According to rVV10, Pd substituting for Pt in NbMo5Pt2 [P-4m2] (1 in 8) has a N(E) within ~0.4 eV of E_F of 1.064 states/eV per atom.
According to MS0, an AuCu3(110) slab [Pmmm, #47] (8.6 Å film) (remark: doubtful: it includes the strain energy of another functional's geometry) has a surface formation energy of 1.29 J/m².
According to PBEsol, a neutral vacant Ga site (Va_Ga) in MgLaNi2Ga2 [P-3m1, #164] (24-atom cell) has a N(E) within ~0.4 eV of E_F of 0.660 states/eV per atom.
At the HSE06 level, a Ca2Zn3Ge(110) slab [Pmc2_1, #26] (11.4 Å film) shows a N(E) within ~0.2 eV of E_F of 0.326 states/eV per atom.
At the PBEsol level, K2AgAs [Cmcm, #63] shows a calculated widest DOS gap near the Fermi level E_F of 1.159 eV and a calculated gap between the highest occupied and lowest unoccupied levels of 1.159 eV.
At the HSE06 level, a Ti2Ni3Si4(11-20) slab [P-3m1, #164] (3.8 Å film) shows a N(E) within ~0.2 eV of E_F of 0.462 states/eV per atom.
At the r2SCAN level, Hf2Zr2Zn2In5 [Pm] shows a D_calc of 9.116 g/cm^3, a mean distance to the closest neighbouring atom of 2.803 angstrom, a lattice parameter a of 7.501 angstrom, a unit cell dimension b of 3.180 angstrom, a cell parameter along the c axis of 9.535 angstrom and a cell angle beta (conventional cell) of 94.81 degrees.
At the r2SCAN level, the (010) surface of InAl4As3Sb2 [Imm2] (8.4 Å film) shows an EA of 4.06 eV.
According to TM, the (101) surface of KGaPo2 [I4/mcm] (11.0 Å film) (remark: doubtful: it includes the strain energy of another functional's geometry) has a surface formation energy of 0.34 J/m².
At the r2SCAN+rVV10+SOC level, a nanosheet of USb2O6 [C2/m, #12] (1 layer) shows an EA of 4.40 eV.
According to PBEsol, a CaPd4In2(100) slab [P4_2/mnm, #136] (7.8 Å film) has an E_vac − E_F of 3.92 eV.
At the r2SCAN level, Ta substituting for Nb (site 3 of 5) in Nb14VSn [P4/mmm] (1 in 28) shows a ΔE_sub of 0.07 eV.
At the r2SCAN+SOC level, Hf2NbC3 [P-3m1, #164] shows a N(E) within ~0.2 eV of E_F of 0.248 states/eV per atom.
According to r2SCAN+D3(BJ), zircon (ZrSiO4) has a calculated widest DOS gap near the Fermi level E_F of 5.277 eV and a calculated gap between the highest occupied and lowest unoccupied levels of 5.277 eV. Measurements on ZrSiO4 (I41/amd) find a band gap of 6.5 eV (body-centred tetragonal, approximate).
At the PBEsol level, gallium orthotantalate [Pna2_1, #33] shows a ΔE_f of -2.50 eV/atom.
According to SCAN+rVV10, a neutral Zn-on-Sb antisite in CsTlZn2Sb2 [P-3m1] (24-atom cell, from the pure elements) (remark: doubtful: it includes the strain energy of another functional's geometry) has a defect formation energy of 1.94 eV.
At the rev-vdW-DF2 level, a nanosheet of Pt2S3Se [C2/m, #12] (1 layer) (remark: doubtful) shows an electron effective mass of 0.36 m_e.
At the PBEsol+DMFT level, Cr3Ir [Pm-3n] shows a largest long-lived d-shell local moment in the paramagnetic state of 0.479 μ_B and a maximum equal-time d-shell moment of 2.060 μ_B.
At the PBEsol level, the (100) surface of Cs2SnHg2Te4 [C2/m] (8.1 Å film) shows a calculated band gap E_g of 1.13 eV.
According to r2SCAN+SOC, As-site Zn (Zn_As) (9-fold site) in CaRh6As4 [P-6m2, #187] (1 in 12) (remark: doubtful: it includes the strain energy of another functional's geometry) has a ΔE_sub of 0.82 eV.
According to HSE06, SbAuF6 [P-1, #2] has a calculated widest DOS gap near the Fermi level E_F of 3.194 eV and a calculated gap between the highest occupied and lowest unoccupied levels of 3.194 eV.
At the HISS level, InMnGaF6 [P312, #149] shows an electron effective mass of 0.53 m_e.
According to AM05, a neutral vacant Rh site (Va_Rh) in CuRh2O4 [Fd-3m, #227] (28-atom cell, from the pure elements) (remark: doubtful: it includes the strain energy of another functional's geometry) has a defect formation energy of 0.91 eV.
According to r2SCAN, P-site S (S_P) (8-fold site) in Zr3Pd4P4 [Immm, #71] (1 in 12) has a ΔE_sub of 0.12 eV.
According to rMS-RPBEl, a neutral Se-on-S antisite (Se_S) in FeSeS [P2_13, #198] (24-atom cell, from the pure elements) (remark: doubtful: it includes the strain energy of another functional's geometry) has a defect formation energy of 0.30 eV.
According to LDA, Sc2TiZn3 [P4/mmm, #123] (remark: doubtful: it includes the strain energy of another functional's geometry) has a ΔE_f of -0.30 eV/atom.
At the PBEsol level, Sr3RhC3P2N [Pm, #6] shows an average volume per atom of 20.4 A^3/atom.
According to r2SCAN+D3(BJ)-ATM, a nanosheet of BiSb2GaTe6 [Cm, #8] (1 layer) has an EA of 4.41 eV.
According to PET-OMat-S+D3(BJ) (machine-learned potential), a nanosheet of Ga6Te3SeS2 [Cm, #8] (2 layers) has a cleaving energy of 0.27 J/m².
At the HISS level, the (100) surface of TiCo2NiSi2 [Pmn21] (3.6 Å film) shows an ionization energy of 3.93 eV.
At the WC level, a RhNi3Si2(110) slab [Pmc2_1, #26] (9.6 Å film) shows a N(E) within ~0.2 eV of E_F of 0.557 states/eV per atom.
At the mBEEF level, a KTlCl4(001) slab [I4_1/a, #88] (11.3 Å film) shows an EA of 5.18 eV.